Simulation summary

HgCd2STe2 (C2)
functional: PBEsol
remark: doubtful: the gap is so narrow that the bands may be inverted
electron band mass: 0.29 m_0

PbS3SeZr (Cmc2_1, no. 36)
functional: HSE06+D3(BJ)
electron band mass: 0.57 m_0